Task: estimate the r2SCAN+D3(BJ)-ATM result for Ga5AlSb6 (space group Pmm2).
Answer: theoretical largest energy gap near the Fermi level 0.711 eV and theoretical gap between the highest occupied and lowest unoccupied levels 0.711 eV

Q: What does HSE06 give for a chlorine atom occupying a sulfur lattice site (Cl_S) (site 1 of 4) in CsCrP2S7 (space group C2) (on 1 of 28 sublattice sites)?
A: The theoretical largest energy gap near the Fermi level is 1.733 eV, the theoretical gap between the highest occupied and lowest unoccupied levels is 1.733 eV, the net spin magnetic moment per cell is 11 Bohr magnetons and the maximum local spin moment is 2.956 Bohr magnetons.

Q: What does r²SCAN give for a phosphorus atom occupying a selenium lattice site (P_Se) (next to 1 Mn and 2 Pt) in a sheet of MnPt2Se6 (on 1 of 18 sublattice sites)?
A: The lattice parameter along the a axis is 3.662 Å, the b is 19.03 Å, the separation of the outermost nuclei along the surface normal is 2.816 Å, the ⟨dNN⟩ (dopant site, 3-fold coordination) is 2.348 Å and the ΔA_atom/A_atom is 0.369 %.

Q: What does PBEsol give for a barium atom occupying a rubidium lattice site (Ba_Rb) in Cs4RbCuO2Se (space group P4/mmm) (on 1 of 4 sublattice sites)?
A: The net spin magnetic moment per cell is 0.926 Bohr magnetons and the maximum local spin moment is 0.009 Bohr magnetons.

Task: estimate the LDA result for the (110) surface of ScCuSSe (space group C2/m) (10.7 Å film) (remark: doubtful: it includes the strain energy of another functional's geometry).
Answer: specific surface energy 0.80 J/m2

Task: estimate the HSE06 result for CaMgYZn (110) (space group P4mm) (10.1 Å thick).
Answer: theoretical energy band gap 0.00 eV

Q: What does r2SCAN+SOC give for a two-dimensional (2D) nanosheet of Ta2S (space group P4/nmm) (1 monolayer)?
A: The E_vac − EF is 3.78 eV.

Q: What does SevenNet-l3i5 (machine-learned potential) give for Zr4CS (space group P2/m)?
A: The bulk elastic modulus is 125 GPa.

Q: What does LDA give for Ni2AlP (001) (space group P2_1/c) (7.8 Å thick) (remark: doubtful: it includes the strain energy of another functional's geometry)?
A: The specific surface energy is 2.35 J/m2.

Task: estimate the MACE-MPA-0 (machine-learned potential) result for a molybdenum atom occupying an iron lattice site (Mo_Fe) in HfFeAl5 (space group P4/mmm) (on 1 of 4 sublattice sites).
Answer: substitutional energy 1.74 eV

Q: What does r²SCAN give for Ga2Al2PSbAs2 (space group Pm)?
A: The heat of formation is -0.45 eV per atom.

Task: estimate the MACE-MPA-0+D3(BJ) (machine-learned potential) result for a gallium atom occupying a palladium lattice site (Ga_Pd) in atokite (Pd3Sn) (on 1 of 24 sublattice sites).
Answer: substitutional energy -0.01 eV